First-principles data

tetragonal CuYbAs2 (space group P4/nmm), (100) surface plane, 5.8 Å film; r2SCAN; avg. NN distance rNN 2.590 Å; film thickness t from the outermost nuclear positions 4.473 Å; shortest nearest-neighbor distance 2.307 Å
GaCuAu4, (010)-oriented film, about 11 Å thick ({001} on the underlying tetragonal axes), with Ag for the outermost Au; PBEsol; avg. NN distance rNN 2.669 Å; distance between the outermost atomic planes 8.793 Å; nearest-neighbour distance from a substitution site to the rest of the slab 2.668 Å
orthorhombic Sn2MgO3 (space group Pmm2), 2D form, 1 layer; HSE06+D3; avg. NN distance rNN 2.067 Å; distance between the outermost atomic planes 2.415 Å; unit-cell parameter a 3.873 Å; b lattice parameter 11.35 Å
Ni6Zn2N (space group Fm-3m), (111) surface, 8.3 Å film; r2SCAN; avg. NN distance rNN 2.001 Å; film thickness t from the outermost nuclear positions 6.614 Å; shortest nearest-neighbor distance 1.823 Å
orthorhombic MoDyB4 (space group Pbam), (010) surface plane, 5.8 Å film; PBEsol; avg. NN distance rNN 1.920 Å; film thickness t from the outermost nuclear positions 4.183 Å; shortest nearest-neighbor distance 1.682 Å
cubic NaFr2AsBr6 (space group Fm-3m), (110) surface plane, 7.8 Å film; HSE06; avg. NN distance rNN 2.837 Å; film thickness t from the outermost nuclear positions 7.835 Å; shortest nearest-neighbor distance 2.411 Å
orthorhombic SnSrS2 (space group Pmn2_1), (100) surface plane, 10.4 Å film; PBEsol; avg. NN distance rNN 2.715 Å; film thickness t from the outermost nuclear positions 8.212 Å; shortest nearest-neighbor distance 2.449 Å
hexagonal Hf4GeC2Bi (space group P-6m2), (11-20) surface plane, 6.7 Å film; r2SCAN; avg. NN distance rNN 2.323 Å; film thickness t from the outermost nuclear positions 6.001 Å; shortest nearest-neighbor distance 2.128 Å
orthorhombic Co6Ti5Sc (space group Immm), (001) surface plane, 6.3 Å film; r2SCAN (remark: doubtful); avg. NN distance rNN 2.542 Å; film thickness t from the outermost nuclear positions 4.347 Å; shortest nearest-neighbor distance 2.473 Å
CuNiSbS3 (space group P212121), (010) surface, 11.1 Å film; r2SCAN; avg. NN distance rNN 2.252 Å; film thickness t from the outermost nuclear positions 9.627 Å; shortest nearest-neighbor distance 2.114 Å
CaMgNi2In4 (space group Amm2), (010) surface, 10.5 Å film; r2SCAN; avg. NN distance rNN 2.655 Å; film thickness t from the outermost nuclear positions 8.690 Å; shortest nearest-neighbor distance 2.564 Å
orthorhombic trimanganese silicide (Mn3Si) (space group Pmmn), (001) surface plane, 12.7 Å film; PBEsol (remark: doubtful); avg. NN distance rNN 2.410 Å; film thickness t from the outermost nuclear positions 10.99 Å; shortest nearest-neighbor distance 2.394 Å